Computed values

With r2SCAN+rVV10, we obtain for hexagonal TlAs4O6Br [#191] a size of the Br NMR quadrupolar coupling CQ of 8.00 MHz and a highest nuclear quadrupole resonance frequency of bromine of 4.00 MHz.
Calculations on monoclinic FrBaNbS4 [#11] with r2SCAN+rVV10 yield an E_hull of 0.0 meV/atom, a D_calc of 4.29 g/cc and a spin-orbit-corrected formation energy per atom of -1.688 eV atom⁻¹.